Computed values

| compound | space group | case | functional | result |
|---|---|---|---|---|
| ordered Sn0.3Si0.7 | I-4m2 | external pressure of 0.5 GPa | MS0 | DOS within ~0.2 eV of E_F 0.085 states/eV per atom |
| Ta2WTi | Fm-3m | - | r2SCAN | DOS within ~0.2 eV of E_F 1.393 states/eV per atom; average Fermi velocity 4.669 10⁵ m/s |